[HSE06 on r2SCAN geometries] amorphous In-Zn oxide (In:Zn = 1:3), O atom (neighbours Zn at 2.00 Å (which has 4 O), Zn at 2.02 Å (4 O), In at 2.20 Å (5 O), Zn at 2.20 Å (5 O); 3.04 Å from the defect) at an O vacancy holding one H (charge 0; as H on metal; the missing O was bonded to 1 In and 3 Zn; nearest metals Zn at 1.6 Å, In at 2.1 Å, Zn at 2.1 Å, Zn at 2.1 Å and Zn at 3.1 Å) (remark: not checked against measurements; a learned potential made the glass; it may ionize in a larger cell; this form is never the stable one in HSE06): ¹⁷O isotropic hyperfine coupling constant = -54.6 MHz, smallest-magnitude principal value of the ¹⁷O hyperfine tensor = -42.3 MHz, principal value of A(¹⁷O) with the second-largest magnitude = -42.9 MHz, ¹⁷O hyperfine tensor eigenvalue of greatest magnitude = -78.7 MHz
[PBEsol on rescaled r2SCAN geometries] NiSi (Pnma, No. 62), defect pair formed by two off-centre C-on-Ni substitutionals, MnP type structure, 96-site supercell, 3.23 Å apart, on lattice sites 3.34 Å apart, sharing 1 host neighbour, each C beside 4 Si and 1 Ni (remark: not checked against measurements; may include binding to the vacancy beside C; the interaction reaches far, so further shells and periodic images may matter): E_b (positive if bound) = -0.100 eV
[hybrid DFT (HSE06)] near-interface V_Al in a pseudomorphic Al0.5Ga0.5N/GaN(0001) heterostructure, 1.0 Å into the Al0.5Ga0.5N from interface 2, the N face, (000-1), of GaN against Al0.5Ga0.5N, at a site bonded to 4 N (remark: one site in one model; the defect moves or rebonds away from this site; not converged with the cell's size; this method missed its lab check): U_eff (q = +3) = 1.01 eV
[r2SCAN+rVV10] hydroxylated α-cristobalite SiO2(101) (single silanols, 4.9 OH/nm²), band of the bend of OH bonded to Al and Si (one mode per cell) at the reacting site after the step Al-O-H* + HfCl4 → Al-O-HfCl3* + HCl (earlier: AlMe3 monomer binds at O-H and loses Me as CH4, then H2O replaces the grafted group's Me with OH, releasing CH4 (twice)), 1.6 nm² cell (remark: such values missed their lab check in r2SCAN+rVV10; the product may have lower forms): vibrational frequency in the harmonic approximation = 1213 cm⁻¹, harmonic freq. (deuterated, H → D) = 927 cm⁻¹
[RPBE on r2SCAN+rVV10 geometries] Pca2_1 Hf0.5Zr0.5O2(001) ferroelectric capacitor with Rh(001) electrodes under short-circuit boundary conditions, 8 cation planes thick, ordered alloy, fcc Rh strained to fit the film, abrupt single-domain model, polarization counted from cubic fluorite (remark: not checked against measurements; the electrode is strained by up to 6.2%; an electrode reconstructed): internal electric field along the film normal (positive along the polarization) = 3.7 MV/cm
[DFT (r2SCAN)] low-density amorphous InGaZnO4 (5.24 g/cm³), Ga atom (bonded to 4 O; 2.92 Å from the defect) at interstitial H (charge -1; as a hydroxyl; nearest metals Zn at 2.5 Å, Zn at 2.6 Å, In at 2.8 Å, Ga at 2.9 Å and Zn at 3.1 Å) (remark: such values missed their lab check; a learned potential made the glass; the structure isn't a minimum in HSE06; metals trap two of the electrons, and in HSE06 such forms are almost never as stable as charge +1): gallium-71 quadrupolar coupling C_Q = 25.0 MHz, EFG tensor asymmetry = 0.33
[RPBE on r2SCAN geometries] TaN (P-6m2, No. 187), Be_N defect, rich limits set by the pure elements or spontaneous vacancies, ignoring other compounds (remark: not checked against measurements; may not be converged with the cell's size): solution energy of Be under Ta-rich conditions, relative to bulk Be = 3.56 eV, solution energy of Be under N-rich conditions, relative to bulk Be = 5.45 eV
[DFT (r2SCAN)] amorphous gallium zinc oxide with an atomic Ga:Zn ratio of 1:1, O atom (bonded to 1 Ga and 2 Zn; 3.45 Å from the defect) at interstitial H (charge +1; as a hydroxyl; nearest metals Ga at 2.4 Å, Zn at 2.6 Å, Ga at 3.2 Å, Zn at 3.4 Å and Zn at 3.6 Å) (remark: not checked against measurements; a learned potential made the glass; includes a lasting rearrangement of the glass; without the cell's charged background, about 0.2 eV higher per unit of positive charge; with the core hole its sign may differ): O 1s XPS binding energy shift (initial-state approximation) referenced to the mean of all O sites in the defect-free film = -0.51 eV, O 1s BE shift (initial state only, same atom, defective minus pristine) = -0.01 eV
[PBE0-D3(BJ)//ωB97X-D3(BJ)] the gas-phase ligand exchange Rh(acac)(cod) + BCl3 → Rh(cod)Cl + BCl2OC(CH3)(CHC(CH3)(O)), acac: acetylacetonate, cod: 1,5-cyclooctadiene (remark: not checked against measurements): enthalpy of the singlet transition state for step 2 of 2 relative to the separated reactants at 298 K = -35.7 kJ/mol
[r2SCAN+rVV10] otherwise unpassivated Si(001)-2×1 surface, band of the bend of CH bonded to three Si (2 modes per cell) at the reacting site before the step Cl* + H* → HCl(g) (at the two atoms of one dimer (Si-Cl and C-H)), 2.4 nm² cell: harmonic vibrational frequency of the band's lowest mode = 959 cm⁻¹, highest harmonic frequency in the band = 964 cm⁻¹
[optB88-vdW//rev-vdW-DF2] formation of CH2CCH* and H* from CH2CHCH* on the Al/Rh-terminated RhAl(110) slab with Al(CH3) preadsorbed at a surface density of 5.9 nm⁻², 1.01 nm² cell (remark: the same calculation in rev-vdW-DF2 missed its lab check on clean surfaces' barriers; an adsorbed state may be short-lived; the barrier may be far too high, as the path may not begin at the reactant's lowest pose; the layer rearranges into a higher form than its reference, and a lower one may exist; only an estimate, as no saddle converged): reverse barrier height, E_b,rev, from products at infinite separation on the surface = 0.79 eV
[r2SCAN+rVV10] amorphous Y2Si2O7, one H2O molecule, at one cell's bottleneck, in a ring of 3 Y, 3 Si and 6 O atoms, centred 1.67 Å from the nearest atom of the undisturbed glass, closest contact H to O 1.72 Å, at the transition state (remark: a learned potential made the glass; for the intact gas, which may also react with the glass; a lower path may be missing): guest harm. vib. freq. (highest, glass fixed) = 3750 cm⁻¹, harmonic wavenumber ν̃ of the 2nd highest guest mode in a rigid glass matrix = 3400 cm⁻¹, 3rd highest harmonic normal-mode frequency of the gas species with the glass network fixed = 1610 cm⁻¹, 4th highest harmonic frequency of the guest (host atoms fixed) = 760 cm⁻¹, 5th highest harmonic frequency of the guest (host atoms fixed) = 700 cm⁻¹, 6th highest harmonic frequency of the guest (host atoms fixed) = 460 cm⁻¹